Calculated properties

We ran HSE06 on r²SCAN geometries on an H atom (of a hydroxyl; nearest O at 0.972 and 2.28 Å; its O has Zn at 2.01 Å (which has 4 O), In at 2.26 Å (6 O), In at 2.29 Å (3 O)) at interstitial H (charge -1; as a hydroxyl; nearest metals Zn at 2.4 Å, Ga at 2.6 Å, In at 2.6 Å, In at 2.7 Å and Ga at 2.9 Å) in low-density non-crystalline InGaZnO₄ (mass density 5.24 g/cm³) (remark: such values missed their lab check, which had only other elements; a learned potential made the glass; metals trap two of the electrons, and in HSE06 such forms are almost never as stable as charge +1) and found that its NQCC C_Q for ²H is 0.282 MHz and its electric field gradient asymmetry parameter is 0.04.